Computed values

a shorted capacitor of monoclinic (P21/c) ZrO₂ (001) between O-ended IrO₂(100) electrodes (8 cation planes thick, clamped to the polar phase's lattice, twofold axis a along the polar phase's long axis, rutile IrO2 strained to fit the film, single domain, at the wider of its two interfaces) was studied in r2SCAN+rVV10 (remark: not checked against measurements; an electrode reconstructed; the film reconstructed here), where its d(outermost film cations–first electrode plane) equals 1.79 Å, its rumpling of the electrode's first atomic plane equals 0.47 Å, its Bader charge summed over the near half of the electrode, per interface area equals -1.23 e/nm², its average Bader charge per O atom in the film's outermost O layer equals -1.16 e and its largest outward offset of the film's O from its terminal cation layer equals 1.17 Å.
Within r2SCAN+rVV10, a shorted capacitor of tetragonal (P4mm) PbZr0.5Ti0.5O3 (001) between Ru(0001) electrodes (11 cation planes thick, ending in PbO, ordered alloy, hcp Ru strained to fit the film, single domain, at the interface that the polarization points toward) (remark: not checked against measurements; an interface reacted) is found to have a d(outermost film cations–first electrode plane) of 2.63 Å, a rumpling of the electrode's first atomic plane of 0.07 Å, a Bader charge summed over the near half of the electrode, per interface area of -1.05 e/nm², an average Bader charge per O atom in the film's outermost O layer of -1.19 e and a largest outward offset of the film's O from its terminal cation layer of -0.55 Å.
a shorted capacitor of polar (Pca21) Hf0.5Zr0.5O2 (001) between Ti-ended TiN(111) electrodes (8 cation planes thick, ordered alloy, rock-salt TiN strained to fit the film, abrupt single-domain model, polarization counted from cubic fluorite, with Ru in place of the metal of the electrode's first plane at its top interface, polarized away from the top interface, at the interface that the polarization points toward) was studied in r2SCAN+rVV10 (remark: not checked against measurements; the film became distorted at an interface; the film reconstructed here), where its d(outermost film cations–first electrode plane) equals 2.65 Å, its rumpling of the electrode's first atomic plane equals 0.21 Å, its Bader charge summed over the near half of the electrode, per interface area equals 5.24 e/nm², its average Bader charge per O atom in the film's outermost O layer equals -1.41 e and its largest outward offset of the film's O from its terminal cation layer equals 1.56 Å.
a wurtzite-phase Zn₀.₆₇Mg₀.₃₃O (0001) layer between two grounded Zr-terminated ZrN (111) contacts (8 cation planes thick, ordered alloy with zigzag chains of the rarer cation, rock-salt ZrN strained to fit the film, single domain, at the interface that the polarization points toward) was studied in r2SCAN+rVV10 (remark: not checked against measurements; an interface reacted), where its d(outermost film cations–first electrode plane) equals 3.15 Å, its rumpling of the electrode's first atomic plane equals 0.01 Å, its Bader charge summed over the near half of the electrode, per interface area equals 12.08 e/nm², its average Bader charge per O atom in the film's outermost O layer equals -1.43 e and its largest outward offset of the film's O from its terminal cation layer equals 2.02 Å.